Simulation summary

Formula	System	Theory	Remark	Mass-weighted lattice relaxation ΔQ between the 0 and -1 charge states [amu^½ Å]	Peak atomic displacement for the 0/-1 charge-state pair [Å]
Si (elemental silicon)	arsenic–silicon defect pair (As_Si–Si_i), net spin moment: 1 μB for charge 0, 0 μB for charge -1	r2SCAN	it has rearranged away from the named sites	5.61	0.61